Calculated properties

| Compound | System | Method | Remark | Highest occupied level of the slab (before the step, relative to vacuum) [eV] | Lowest unoccupied level of the slab (before the step, relative to vacuum) [eV] |
|---|---|---|---|---|---|
| low-quartz SiO2 (0001) surface capped with F at 9.7 atoms per nm² | etch step (*O)2SiF2 + COF2(g) → (*O)SiF3 + *OCOF (COF2 breaking the Si-O back bond), 1.44 nm² cell | r2SCAN+rVV10 | one edge is a state of the slab's back | -9.36 | -2.79 |